At the r²SCAN level, gallium tribromide (GaBr3) [P2_1/c] shows a Ga EFG V_zz of -9.87 10²¹ V/m², an EFG asymmetry parameter η at Ga of 0.69, a zero-field NQR transition frequency of Ga-69 of 21.94 MHz and a ⁶⁹Ga quadrupole coupling constant of 40.80 MHz. According to r2SCAN+rVV10, Ti2Ga [P63/mmc] has a Ga EFG V_zz of 2.01 10²¹ V/m², an EFG asymmetry parameter η at Ga of 0.00, a zero-field NQR transition frequency of Ga-69 of 4.16 MHz and a ⁶⁹Ga quadrupole coupling constant of 8.32 MHz.